{"formula": "calcium magnesium ruthenium hydride CaMgRuH6", "sg": "F-43m", "case": "Fe incorporated on the Ru sublattice (Fe_Ru), 1 of 4 replaced", "xc": "HSE06", "energy of substitution [eV]": 1.62}
{"formula": "Ta7Ir6 intermetallic", "sg": "R-3m", "case": "Zr incorporated on the Ta sublattice (Zr_Ta) (15-fold site), 1 of 28 replaced", "xc": "PBEsol", "energy of substitution [eV]": -0.34}
{"formula": "silver cadmium indium sulfide AgCd2InS4", "sg": "Cm", "case": "Bi incorporated on the S sublattice (Bi_S) (next to 1 Ag, 1 Cd and 2 In), 1 of 16 replaced", "xc": "r2SCAN+SOC", "remark": "doubtful: it includes the strain energy of another functional's geometry", "energy of substitution [eV]": 2.22}
{"formula": "CaYAu2Ga4 intermetallic", "sg": "Amm2", "case": "Zr incorporated on the Ca sublattice (Zr_Ca), 1 of 4 replaced", "xc": "r²SCAN", "energy of substitution [eV]": 0.74}
{"formula": "ordered NbAs0.25P0.75", "sg": "Pm", "case": "Ge incorporated on the As sublattice (Ge_As) (site 2 of 2), 1 of 4 replaced", "xc": "PBEsol", "energy of substitution [eV]": 0.99}
{"formula": "TlSe-type InTe", "case": "Ca incorporated on the In sublattice (Ca_In) (10-fold site), 1 of 16 replaced", "xc": "PET-MAD-S 1.6 (machine-learned potential)", "remark": "doubtful: the cell's symmetry or starting geometry may have kept it from a lower structure", "energy of substitution [eV]": -2.59}
{"formula": "copper cadmium indium oxide CuCd6InO8", "sg": "P-42m", "case": "Ga incorporated on the Cd sublattice (Ga_Cd) (site 3 of 3), 1 of 12 replaced", "xc": "r2SCAN+D4", "energy of substitution [eV]": -2.11}
{"formula": "3R-MoS2", "sg": "R3m", "case": "Ge substituting for Mo, 1 in 16", "xc": "PBEsol", "remark": "doubtful: it includes the strain energy of another functional's geometry", "energy of substitution [eV]": 5.32}
{"formula": "Mg4IrZn intermetallic", "sg": "I4/m", "case": "Ag incorporated on the Ir sublattice (Ag_Ir), 1 of 10 replaced", "xc": "PBEsol", "remark": "doubtful", "energy of substitution [eV]": 0.79}
{"formula": "ordered Sn0.5Ge0.5Te", "sg": "C2", "case": "Tl incorporated on the Sn sublattice (Tl_Sn) (site 2 of 3), 1 of 9 replaced", "xc": "r²SCAN", "remark": "doubtful", "energy of substitution [eV]": -0.18}
{"formula": "ordered Mg0.25Hg0.25Zn0.5S", "sg": "I-42m", "case": "Cu incorporated on the Hg sublattice (Cu_Hg), 1 of 4 replaced", "xc": "PBEsol", "energy of substitution [eV]": 0.58}
{"formula": "lithium gold phosphide LiAuP2", "sg": "C2/m", "case": "Hg incorporated on the Au sublattice (Hg_Au), 1 of 12 replaced", "xc": "r²SCAN", "remark": "doubtful", "energy of substitution [eV]": 0.80}
{"formula": "strontium tin oxide Sr2SnO4", "sg": "Cmce", "case": "Ti incorporated on the Sr sublattice (Ti_Sr), 1 of 8 replaced", "xc": "HSE06", "remark": "doubtful: two programs disagree under PBEsol", "energy of substitution [eV]": 1.01}
{"formula": "ScPdAg intermetallic", "sg": "I4mm", "case": "Pt incorporated on the Pd sublattice (Pt_Pd), 1 of 9 replaced", "xc": "HSE06", "energy of substitution [eV]": -0.47}
{"formula": "TiNbCo6 intermetallic", "sg": "P-6m2", "case": "Sn incorporated on the Nb sublattice (Sn_Nb), 1 of 6 replaced", "xc": "MACE-MPA-0 (machine-learned potential)", "energy of substitution [eV]": 1.08}
{"formula": "G-phase MnAl12", "case": "W incorporated on the Mn sublattice (W_Mn), 1 of 4 replaced", "xc": "HSE06", "remark": "doubtful: it includes the strain energy of another functional's geometry", "energy of substitution [eV]": -1.75}
{"formula": "Mg2NbRh4In intermetallic", "sg": "P4/mmm", "case": "Al incorporated on the In sublattice (Al_In), 1 of 4 replaced", "xc": "PET-OMat-S (machine-learned potential)", "energy of substitution [eV]": -1.01}
{"formula": "gallium aluminum antimonide Ga2AlSb3", "sg": "Pmm2", "case": "In incorporated on the Ga sublattice (In_Ga) (site 2 of 3), 1 of 8 replaced", "xc": "r2SCAN+D3(BJ)-ATM", "energy of substitution [eV]": 0.10}
{"formula": "tin platinum oxide SnPtO4", "sg": "P2/m", "case": "Sb incorporated on the Sn sublattice (Sb_Sn), 1 of 4 replaced", "xc": "SCAN+rVV10", "remark": "doubtful: it includes the strain energy of another functional's geometry", "energy of substitution [eV]": 1.36}
{"formula": "Al7PAs6", "sg": "Cm", "case": "Sb incorporated on the P sublattice (Sb_P), 1 of 5 replaced", "xc": "PET-OMat-S (machine-learned potential)", "energy of substitution [eV]": 1.14}
{"formula": "Ba2PtZn3Ga4 intermetallic", "sg": "P-4m2", "case": "Ni incorporated on the Pt sublattice (Ni_Pt), 1 of 4 replaced", "xc": "PBEsol", "energy of substitution [eV]": 1.17}
{"formula": "Sc4SbTe3", "sg": "Cmmm", "case": "Bi incorporated on the Sb sublattice (Bi_Sb), 1 of 4 replaced", "xc": "MACE-MPA-0 (machine-learned potential)", "energy of substitution [eV]": 0.70}
{"formula": "La2Pt5Zn5 intermetallic", "sg": "Pmmm", "case": "Fe incorporated on the Pt sublattice (Fe_Pt) (next to 6 Zn), 1 of 10 replaced", "xc": "PET-OMat-S (machine-learned potential)", "energy of substitution [eV]": 1.96}
{"formula": "ordered HgSe0.2Te0.8", "sg": "Cm", "case": "Au incorporated on the Hg sublattice (Au_Hg) (site 5 of 5), 1 of 15 replaced", "xc": "AM05", "remark": "doubtful: it includes the strain energy of another functional's geometry", "energy of substitution [eV]": 0.53}